Calculated properties

Within PBEsol ΔSCF on r2SCAN+rVV10 geometries, an S atom (in F2S; bonded to 2 F, and to O of the surface) of reacted SF4 (split into F2OS (with O from the slab, with no bond to the surface), HF (with H from the slab, with no bond to the surface) and F (on Al)) on amorphous Al₂O₃ with 7.2 OH groups/nm² (coverage 0.90 per nm²) (remark: its lab check passed, but had no case like this; one small patch, and a learned potential made the glass; the surface is metastable, as it has a lower form; other products may be lower; less sure, as electrons probably drifted into a level that the hole pulls down) is found to have a S 2p3/2 binding energy (referenced to the vacuum level of the adsorbate-free surface, calibrated to one measured line) of 173.68 eV.

An S atom (bonded to H and C, and to 2 Ru of the surface) of intact adsorbed EtSH on RuAl(110) (clean surface) (coverage 1.00 per nm²) was studied in RPBE ΔSCF on r2SCAN+rVV10 geometries (remark: its lab check passed, but had no case like this; at best metastable, as a reacted form is lower), where its S 2p3/2 BE (vs. E_F, one-point calibration to experiment) equals 164.09 eV.

Within HSE06 ΔSCF on r2SCAN+rVV10 geometries, an S atom (bonded to O and Si of the surface) of reacted atomic S (turned into HOS (with OH from the slab, on Si)) on α-cristobalite SiO2(101) with 4.9 single silanols per nm² (coverage 0.61 per nm²) (remark: its lab check passed, but had no case like this; other products may be lower) is found to have a S 2p3/2 binding energy (referenced to the vacuum level of the adsorbate-free surface, calibrated to one measured line) of 169.64 eV.

Within RPBE ΔSCF on r2SCAN+rVV10 geometries, an S atom (bonded to H and C, and to 2 Mo of the surface) of intact adsorbed HexSH on Mo(110), with half a layer of O in threefold hollows (2×1) (coverage 0.89 per nm²) (remark: its lab check passed, but had no case like this; at best metastable, as a reacted form is lower) is found to have a S 2p3/2 BE (vs. E_F, one-point calibration to experiment) of 163.89 eV.